Simulation summary

| compound | space group | method | distance from calcium to the furthest atom in its first coordination sphere [Å] |
|---|---|---|---|
| orthorhombic BaCaCdSb$_{2}$ | Cmc2$_{1}$ | HSE | 3.466 |